Computed values

HSE06 on r2SCAN geometries predicts that an O vacancy holding one H (charge 0; with one electron trapped on metals) in underdense amorphous InGaZnO4 of density 4.75 g/cm³ (remark: not checked against measurements; a learned potential made the glass; such forms are almost never the stable ones; some sites may ionize in a larger cell; some sites have a separate and much higher structure than the next lower charge's) has an rms width of the whole ESR spectrum from In, Ga and H hyperfine splittings (mean of 25 sites) of 482.5 mT, an rms width of the whole ESR spectrum from In, Ga and H hyperfine splittings (smallest of 25 sites) of 10.4 mT, a highest root-mean-square width of the overall ESR hyperfine envelope from In, Ga and H nuclei among 25 sites of 841.3 mT and a 1σ spread among 25 sites in the standard deviation of the whole electron spin resonance pattern due to indium, gallium and hydrogen hyperfine splittings of 280.1 mT.
DFT-r2SCAN gives an O vacancy with one H 3.0 Å away (charge 0; as H on metal; the missing O was bonded to 2 Ga and 1 Zn; the metals nearest to the vacant site are Zn at 2.1 Å, In at 2.1 Å, In at 2.5 Å, Ga at 3.2 Å and Ga at 3.6 Å) in amorphous In-Ga-Zn oxide (In:Ga:Zn = 2:3:1) (remark: not checked against measurements; a learned potential made the glass; this form is never the stable one in HSE06) a standard deviation of the full EPR spectrum due to In, Ga and H hyperfine splittings of 589.2 mT, a residual In, Ga and H hyperfine-induced ESR width without the dominant nucleus (SD of the full spectrum about its centre) of 15.1 mT and an unpaired-spin participation ratio relative to the cell size (about 170 atoms) of 0.029.